crystal	space group	functional	result	lab value
fergusonite YNbO4	C2/c	r2SCAN	maximum phonon frequency ω_max at the Gamma point (no NAC) 811 cm^-1; phonon frequency ω of the strongest Raman-active mode with 120 < ω < 400 cm⁻¹ 325 cm^-1; scattering efficiency S of the strongest band at Raman shifts from 120 to 400 cm⁻¹ 264.3 10⁻⁹ per cm and steradian; combined scattering efficiency of all Raman peaks from 120 to 400 cm⁻¹ (longitudinal optical phonons omitted) 749.5 10⁻⁹ per cm and steradian; Raman area ratio A_peak/A_total (strongest peak within 120–400 cm⁻¹ over full spectrum) 21 %	highest zone-centre phonon 815 cm⁻¹ (M fergusonite (monoclinic), powder, Raman-active modes only, Raman spectroscopy)
Cs₂Rb₂N₉Cl	Pn3̄	r2SCAN	maximum phonon frequency ω_max at the Gamma point (no NAC) 2126 cm^-1; scattering efficiency S of the strongest band at Raman shifts from 120 to 400 cm⁻¹ 242.0 10⁻⁹ per cm and steradian; combined scattering efficiency of all Raman peaks from 120 to 400 cm⁻¹ (longitudinal optical phonons omitted) 486.4 10⁻⁹ per cm and steradian; Raman area ratio A_peak/A_total (strongest peak within 120–400 cm⁻¹ over full spectrum) 21 %	-